First-principles data

| formula | space group | functional | remark | result |
|---|---|---|---|---|
| ScTe<sub>4</sub> | P4/mcc | r²SCAN | - | unit-cell edge length a 6.432 Å; lattice parameter c 7.788 Å; crystal density 5.724 g/cc; mean distance to the closest neighbouring atom 2.913 Å |
| CaNi<sub>2</sub>O<sub>3</sub> | Immm | PBEsol | - | mean atomic volume 10.3 Å³/atom |
| Cs<sub>2</sub>K<sub>2</sub>HgSb<sub>2</sub> | R-3m | PBEsol | doubtful | low-frequency dielectric constant 8.6 |
| Sc<sub>2</sub>Al<sub>2</sub>GaN<sub>5</sub> | R-3m | PET-OMat-S (machine-learned potential) | - | mean atomic volume 9.9 Å³/atom |